crystal & space group & system & theory & atomic volume [Å³ per atom] \\
\hline
ZrS2 & C2/m & - & rVV10 & 23.3 \\
Mo2Ag2Cu & I4mm, tetragonal & - & vdW-DF-cx & 15.1 \\
Mg6SeTe5 & R3 & +1% biaxial strain in the (10-10) plane & r²SCAN & 32.8 \\
HfTiNiSi3 & Amm2 & - & MACE-MPA-0 (machine-learned potential) & 14.9 \\